DFT results

| compound | symmetry | method | result |
|---|---|---|---|
| Tl2CeNp2S6 | C2/m, monoclinic | r2SCAN+rVV10 | shortest Ce–S bond length 2.77 angstrom; shortest Np–S bond length 2.77 angstrom; shortest Tl–S bond length 3.23 angstrom |
| ScTe3 | Cmcm, orthorhombic | r2SCAN+rVV10 | minimum Te–Te interatomic distance 3.00 angstrom; shortest Sc–Te bond length 3.01 angstrom |
| CsK2NpO4 | C2/m, monoclinic | r²SCAN | shortest Np–O bond length 1.98 angstrom; shortest K–O bond length 2.63 angstrom; shortest Cs–O bond length 3.01 angstrom |
| La2ZnSnBi3 | P-4m2, tetragonal | r2SCAN+rVV10 | shortest Zn–Bi bond length 2.76 angstrom; shortest Sn–Bi bond length 3.22 angstrom; shortest La–Bi bond length 3.33 angstrom |
| La4Rh2In5 | P2/m | r²SCAN | shortest La–Rh bond length 2.84 angstrom; shortest Rh–In bond length 2.95 angstrom; minimum In–In interatomic distance 3.01 angstrom |
| MgMn2Au4Al | P4/mmm, tetragonal | r²SCAN | shortest Au–Al bond length 2.75 angstrom; shortest Mn–Au bond length 2.75 angstrom; shortest Mg–Au bond length 2.81 angstrom |
| KTl2VSe4 | I-42m, tetragonal | r2SCAN+rVV10 | shortest V–Se bond length 2.28 angstrom; shortest Tl–Se bond length 3.11 angstrom; shortest K–Se bond length 3.28 angstrom |
| MnPd4Al | C2/m, monoclinic | r²SCAN | shortest Pd–Al bond length 2.56 angstrom; shortest Mn–Pd bond length 2.62 angstrom |
| Pd7Pt3 | C2/m, monoclinic | r²SCAN | minimum Pd–Pd interatomic distance 2.76 angstrom; shortest Pd–Pt bond length 2.76 angstrom; minimum Pt–Pt interatomic distance 2.76 angstrom |
| Ac2SnO2 | I4/mmm, tetragonal | r2SCAN+rVV10 | shortest Ac–O bond length 2.44 angstrom; shortest Ac–Sn bond length 3.84 angstrom |
| K2CrNp2S6 | C2/m, monoclinic | r2SCAN+rVV10 | shortest Cr–S bond length 2.47 angstrom; shortest Np–S bond length 2.74 angstrom; shortest K–S bond length 3.15 angstrom |
| CsNa3Tl2I6 | C2/m, monoclinic | r2SCAN+rVV10 | shortest Na–I bond length 3.15 angstrom; shortest Tl–I bond length 3.44 angstrom; shortest Cs–I bond length 3.67 angstrom |
| Na3Co(AsO4)(CO3) | P2_1, monoclinic | r2SCAN+U | shortest C–O bond length 1.28 angstrom; shortest As–O bond length 1.68 angstrom; shortest Co–O bond length 2.04 angstrom; shortest Na–O bond length 2.27 angstrom |
| Ti5Al3 | Cmmm, orthorhombic | r²SCAN | minimum Al–Al interatomic distance 2.77 angstrom; minimum Ti–Ti interatomic distance 2.80 angstrom |
| CeAcB12 | P4/mmm, tetragonal | r²SCAN | minimum B–B interatomic distance 1.65 angstrom; shortest Ce–B bond length 3.05 angstrom; shortest Ac–B bond length 3.07 angstrom |
| TaNbNiPt | P4mm, tetragonal | r²SCAN | shortest Nb–Ni bond length 2.60 angstrom; shortest Ta–Pt bond length 2.69 angstrom |
| Mg17Al12 | I-43m | r²SCAN | minimum Al–Al interatomic distance 2.68 angstrom; shortest Mg–Al bond length 2.87 angstrom; minimum Mg–Mg interatomic distance 3.03 angstrom |
| Ti9ZnIn2 | P4/mmm | r²SCAN | minimum Ti–Ti interatomic distance 2.85 angstrom; shortest Ti–Zn bond length 2.85 angstrom; shortest Ti–In bond length 2.95 angstrom |
| Li4Fe3Cr3Nb2O16 | Cm, monoclinic | r2SCAN+U | shortest Li–O bond length 1.78 angstrom; shortest Nb–O bond length 1.93 angstrom; shortest Cr–O bond length 1.94 angstrom; shortest Fe–O bond length 1.94 angstrom |
| Ba2Zn3GaSn4 | P-4m2, tetragonal | r²SCAN | shortest Zn–Sn bond length 2.68 angstrom; shortest Ga–Sn bond length 2.80 angstrom; shortest Ba–Zn bond length 3.62 angstrom |
| BiCuIrO5 | P-1, triclinic | r2SCAN+U | shortest Ir–O bond length 1.90 angstrom; shortest Cu–O bond length 1.93 angstrom; shortest Bi–O bond length 2.26 angstrom |
| C7H12N12O4S | P-1 | r2SCAN+rVV10 | shortest O–S bond length 1.53 angstrom |
| Ba2MgSnSe5 | Cmc2_1, orthorhombic | r2SCAN+rVV10 | shortest Sn–Se bond length 2.51 angstrom; shortest Mg–Se bond length 2.56 angstrom; shortest Ba–Se bond length 3.18 angstrom |
| TlCaTmBr6 | P-31c, trigonal | r2SCAN+rVV10 | shortest Tm–Br bond length 2.75 angstrom; shortest Ca–Br bond length 2.88 angstrom; shortest Tl–Br bond length 3.27 angstrom |
| La2Ni4AlGe3 | P-4m2, tetragonal | r²SCAN | shortest Ni–Ge bond length 2.41 angstrom; shortest Ni–Al bond length 2.44 angstrom; shortest La–Ni bond length 3.18 angstrom |
| KCoFe(PO4)2 | P2_1/c, monoclinic | r2SCAN+U | shortest P–O bond length 1.53 angstrom; shortest Fe–O bond length 1.91 angstrom; shortest Co–O bond length 2.02 angstrom; shortest K–O bond length 2.77 angstrom |
| HfCr5P3 | P2_1/m, monoclinic | r²SCAN | shortest Cr–P bond length 2.31 angstrom; shortest Hf–P bond length 2.76 angstrom |
| Na2MnN2 | Ibam, orthorhombic | r²SCAN | shortest Mn–N bond length 1.84 angstrom; shortest Na–N bond length 2.38 angstrom |
| NaNpSeS | R3m, rhombohedral | r2SCAN+rVV10 | shortest Np–S bond length 2.82 angstrom; shortest Np–Se bond length 2.92 angstrom; shortest Na–Se bond length 2.99 angstrom |
| La6RhAg2C | P2_1/c, monoclinic | r²SCAN | shortest La–C bond length 2.64 angstrom; shortest La–Rh bond length 2.87 angstrom; shortest La–Ag bond length 3.17 angstrom |
| Zr9Co2P4 | P4/mbm, tetragonal | r²SCAN | shortest Co–P bond length 2.36 angstrom; shortest Zr–Co bond length 2.61 angstrom; shortest Zr–P bond length 2.73 angstrom |
| RbH3As4O12 | P1, triclinic | r²SCAN | shortest H–O bond length 0.98 angstrom; shortest As–O bond length 1.64 angstrom; shortest Rb–O bond length 2.94 angstrom |